Calculated properties

Compound, Symmetry, Case, Theory, Remark, Result, experimental value
ZrSnS3Se, P3m1, "Al substituting for Sn (site 1 of 2), 1 in 6", mTASK, -, calculated largest spacing between adjacent energy levels near the Fermi level 1.071 eV; calculated HOMO-LUMO energy gap ΔEHL 0.000 eV, -
cubic zirconium pyrovanadate, #205, "substitutional Bi on the Zr site (Bi(Zr)), 1 in 4", hybrid DFT (HSE06), -, calculated largest spacing between adjacent energy levels near the Fermi level 1.864 eV; calculated HOMO-LUMO energy gap ΔEHL 0.808 eV; total spin moment ms of the cell 1 μ_B; highest spin magnetic moment among all atomic sites 0.243 μ_B, "undoped ZrV2O7 (Pa-3): optical gap = 2.05 eV (ceramic, 298 K, UV-vis absorption)"
Ga3InAsSb3, #8, -, DFT (PBEsol), -, atomic volume 28.5 A^3/atom, -
iridium germanide (IrGe2), #225, "(1 1 0)-oriented surface, 16.7 Å film", WC, doubtful: it includes the strain energy of another functional's geometry, surface energy γ 1.19 J/m², -